DFT results

* W2Pd3Pt3 (C222): GGA-PBEsol density of states within about 0.4 eV of the Fermi energy 0.610 states/eV per atom, formation energy referenced to the I4/mmm phases of WPd₃ and WPt₃ -20.45 meV atom⁻¹
* trigonal Al1 La1 Si2 (P3̄m1, No. 164), (112̄0) facet, thickness t = 4.2 Å: PET-MAD-S 1.6 (machine-learned potential) surface energy per unit area 1.03 J/m²
* monoclinic Ca1 P1 Pt3 (Pm, No. 6): mTASK density of states within about 0.4 eV of the Fermi energy 0.405 states/eV per atom
* Hf2Mn3Fe, (10-10) film, about 12 Å thick (on the ordered crystal's own axes): GGA-PBEsol net magnetization 0.64 Bohr magnetons per atom
* monoclinic Ag2 C1 O3 (P2₁/m, No. 11), selenium-for-carbon substitution (SeC), 1 out of 6: BLYP (remark: doubtful: it includes the strain energy of another functional's geometry) substitution energy E_sub 2.18 eV
* orthorhombic Co2 Fe6 Ni6 Pd1 Pt1 (Fmm2, No. 42): GGA-PBEsol mean atomic volume 11.3 A^3/atom
* orthorhombic Fe4 Ga1 Mn1 Ni2 (Amm2, No. 38): GGA-PBEsol (remark: doubtful) net magnetization 0.71 Bohr magnetons per atom
* SrGaSi (I41md), Ba substituting for Sr, 1 in 10: r²SCAN density of states within about 0.4 eV of the Fermi energy 0.402 states/eV per atom